DFT results

hydroxylated (0001) surface of α-Al$_{2}$O$_{3}$ with a bridging OH density of 15.3 nm⁻², reaction O-H* + (O)2AlMe* → (O)3Al* + CH4 (later ligand exchange; following O-H* + AlMe3 → O-AlMe2* + CH4 and then O-H* + O-AlMe2* → (O)2AlMe* + CH4; the grafted Al is bonded to one Al, two O and one OH of the surface), 1.37 nm² simulation cell; ωB97M-V//r2SCAN+rVV10 (remark: not checked against measurements); reaction energy (to the separated products) 1.86 eV; reaction energy (to the separated products, at the best site found) 1.43 eV
clean GaP (110), reaction Bi (adatom) + P (top layer) → Bi (top layer) + P (adatom) (an adatom's exchange into the top layer), 1.25 nm² simulation cell; r2SCAN+rVV10; Bader charge of the reacting Bi atom at the transition state 0.10 e; Bader charge of the reacting P atom at the transition state -0.59 e
adsorbed CH$_{3}$CH(CH$_{3}$)OH on Mo(110); rev-vdW-DF2; zero-point energy change on adsorption 0.02 eV; net Bader charge on the adsorbate -0.06 e; work function change on adsorption (one adsorbate per 1.12 nm²) -0.99 eV; highest harmonic wavenumber of the adsorbate 3365 cm-1
Ga substitutional at the Se site of freestanding single-layer GaSe; rev-vdW-DF2 (remark: such values missed their lab check); transition level above valence band (0/-1) 1.14 eV; transition level below conduction band (0/-1) 0.73 eV; transition level relative to the vacuum level (0/-1) -4.88 eV
a-In–Ga–Zn–O with cation ratio In:Ga:Zn = 1:1:2, O atom (neighbours Zn at 1.92 Å (which has 4 O), In at 2.13 Å (5 O), Ga at 2.16 Å (4 O), In at 2.21 Å (6 O); 2.45 Å from the defect) at an O vacancy (charge 0; the missing O was bonded to 2 Ga and 1 Zn; nearest metals Ga at 1.6 Å, Ga at 1.6 Å, Zn at 2.4 Å, Zn at 3.2 Å and Zn at 3.6 Å); HSE06 ΔSCF on r2SCAN geometries (remark: not checked against measurements; a learned potential made the glass); core-level O 1s binding-energy shift (relative to its element's mean in the defect-free film) 0.29 eV
Rh (Fm-3m), interstitial F at the coherent twin boundary on (111); RPBE on r2SCAN geometries (remark: not checked against measurements); segregation energy (on the lowest site in the fault, negative if bound) -0.021 eV
the gas-phase dissociative electron attachment e⁻ + SiCl2(NEtMe) → SiCl(NEtMe)⁻ + Cl; r2SCAN-D4//ωB97X-D3(BJ) (remark: not checked against measurements); thermochemical threshold energy at 0 K 2.59 eV
diamond cubic Si (Fd-3m, #227), substitutional arsenic neighboring substitutional zinc (AsSi–ZnSi), energetically preferred configuration in each charge state; HSE06 hybrid DFT; transition level above valence band (0/-1) 0.33 eV; pressure coefficient of the transition level's height above the valence band (0/-1) -4 meV/GPa; pressure coefficient of the transition level's depth below the conduction band (0/-1) -13 meV/GPa
a-SiO$_{2}$ surface at a coverage of 4.1 OH/nm², band of the bend of CH bonded to two C and Hf (the 5th highest in wavenumber of 5 such; 3 modes per cell) at the reacting site before the step O-H* + O-Hf(C5H5)(NMe2)2* → (O)2Hf(C5H5)(NMe2)* + HNMe2 (earlier: HfCp(NMe2)3 binds at O-H and loses NMe2 as HNMe2), slab model with a cell area of 1.5 nm²; DFT (PBEsol) (remark: such values missed their lab check in r2SCAN+rVV10; one small patch, and a learned potential made the glass); harmonic wavenumber (intensity-weighted mean) 793 cm-1
gas-phase ion-pair formation e⁻ + GeMe(NH2)2 → GeMe(NH2)⁺ + NH2⁻ + e⁻; CCSD(T)//ωB97X-D3(BJ) (remark: not checked against measurements); thermochemical threshold energy at 0 K 9.38 eV
GaN (P63mc), wurtzite structure, in tension along [2-1-10], other stresses relaxed; r2SCAN meta-GGA; distance between the Ga-N neighbours that the load stretches most (at 12.5% tensile strain) 2.040 Å; distance between the Ga-N neighbours that the load stretches most (at 15% tensile strain) 2.063 Å; distance between the Ga-N neighbours that the load stretches most (at 17.5% tensile strain) 2.087 Å; distance between the Ga-N neighbours that the load stretches most (at 20% tensile strain) 2.111 Å; distance between the Ga-N neighbours that the load stretches most (at 22.5% tensile strain) 2.136 Å; distance between the Ga-N neighbours that the load stretches most (at 25% tensile strain) 2.158 Å
sphalerite-type ZnS(110) with a 2:1 mix of molecular and dissociated (SH + H) H$_{2}$S, totaling one molecule per surface Zn, band of the torsion of SH bonded to Zn (mixed with the torsion of SH2 bonded to Zn; the lower in wavenumber of 2 such; one mode per cell), slab model with a cell area of 1.2 nm²; rev-vdW-DF2; harmonic wavenumber 427 cm-1
amorphous HfO$_{2}$ layer between (001)-oriented TiN electrodes with an additional 5.2 oxygen atoms per square nanometre, Ti atom (bonded to 5 N at 2.00 to 2.15 Å and 1 C at 2.15 Å; bonded to the added C; in the electrode's outer plane) at C on O's site (in the electrode's outer plane) in a stack; r2SCAN meta-GGA (remark: one small model of the interface; the stack has a lower, rebuilt form; includes a wider rearrangement of the stack; atoms move off their sites); Bader charge of Ti (ground state) 1.91 e
YAl$_{3}$N$_{4}$ (yttrium aluminum nitride) (Cm, #8), iron atom occupying an yttrium lattice site (FeY), ordered alloy, under the most favorable growth conditions for the defect, Δμ_Fe = 0 eV and Δμ_Y = -2.89 eV relative to the elemental phases; r2SCAN with HSE06 band edges (remark: the host itself is unstable; the chemical potentials are unsure; the defect may not keep this charge in a larger cell; not checked against measurements); formation energy with Fermi level at valence band top (charge +3) -2.59 eV
single interstitial Ru atom in a-Ru$_{80}$P$_{20}$, relaxation started from the biggest holes in the network, averaged over sites; PBEsol on r2SCAN geometries (remark: the same calculation in r2SCAN missed its lab check; a learned potential made the glass; single hops understate the barrier to diffusion); barrier of the easiest single hop 1.51 eV
GaAs (F-43m), Al on Ga's site at the intrinsic stacking fault on (111), charge 0; r2SCAN (VASP); Bader charge of Al (on the site nearest the fault plane) 2.0 e; shortest Al-As distance (on the site nearest the fault plane) 2.456 Å; displacement of Al off its site (on the site nearest the fault plane) 0.01 Å; Bader charge of Al (far from the fault) 2.0 e; shortest Al-As distance (far from the fault) 2.454 Å; displacement of Al off its site (far from the fault) 0.00 Å
adsorbed SiH$_{2}$ on W(110); RPBE//rev-vdW-DF2 (remark: the same calculation in rev-vdW-DF2 missed its lab check); formation energy (against SiH4(g) and H2(g)) -1.59 eV
gaseous trimethoxoaluminium (Al(OMe)3), Al atom (bonded to 3 O), in the isolated-molecule limit; PBEsol ΔSCF on r2SCAN+rVV10 geometries (remark: its lab check passed, but lacked some of these elements; its calibration, in a metal, may not carry over); core-level Al 2p3/2 binding energy (from the vacuum level, calibrated to one measured line) 80.11 eV
gas-phase ion-pair formation e⁻ + SiMe2(vinyl) → SiMe2⁺ + C2H3⁻ + e⁻; CCSD(T)//ωB97X-D3(BJ) (remark: not checked against measurements); thermochemical threshold energy at 0 K 10.26 eV
CHBr$_{2}$⁻ formation by electron attachment to gas-phase CHFBr$_{2}$ with loss of a neutral fluorine atom; CCSD(T)//ωB97X-D3(BJ) (remark: not checked against measurements); thermochemical threshold energy at 0 K 2.83 eV
TaN (P-6m2), randomly placed H atoms on N sites, 5.9 per 100 lattice sites, or 12% of the N sites, atoms at rest, averaged over directions; r2SCAN + Kubo-Greenwood on PBEsol geometries (remark: not checked against measurements; over 15% unsure, as the sampled cells differ; unreliable and perhaps mostly an artifact, as the method gives even the perfect crystal a sizable resistivity; the host has few or slow carriers, so it may be off severalfold); residual resistivity 715 μΩ cm; residual resistivity per defect concentration 120 μΩ cm per % of sites
sinoite (Si$_{2}$N$_{2}$O), oxygen-on-nitrogen antisite defect neighboring a vacancy on the nitrogen sublattice (ON–VN), charge +1, spin 1/2, about C1 symmetry, nucleus: Si with 1 O at 1.62 Å and 2 N at 1.71 to 1.73 Å, 3.31 Å from the atom with the most spin; PBEsol on HSE06 geometries (remark: this charge is never the stable one); net spin on the atom (in its Voronoi cell) 0.150 electrons
α-AlF$_{3}$(01-12) carrying one AlF$_{3}$ adspecies, ligand transfer F* + HCl → Cl* + HF, which hands Cl to the added Al atom (originally bonded to 5 F), in-plane supercell area: 1.92 nm2; ωB97M-V//r2SCAN+rVV10 (remark: r2SCAN+rVV10 missed its lab check on barriers; a higher saddle may lie on the way; the barrier may be largely the molecule's release from another site); activation barrier (from the adsorbed state) 1.60 eV; transition-state energy (relative to the separated reactants) 0.69 eV; reverse barrier (from the adsorbed products) 0.62 eV
a-In–Ga–Zn–O with cation ratio In:Ga:Zn = 1:2:1, Ga atom (neighbours O at 1.83, 1.85, 1.87 and 1.87 Å; nearest metal Zn at 2.87 Å; 2.39 Å from the defect) at interstitial H (charge +1; as a hydroxyl; nearest metals Ga at 2.4 Å, Zn at 2.7 Å, In at 2.7 Å, Ga at 2.8 Å and In at 3.0 Å); LAK on r2SCAN geometries (remark: such values missed their lab check; a learned potential made the glass); quadrupole coupling C_Q of ⁷¹Ga 22.6 MHz; field-gradient asymmetry η 0.69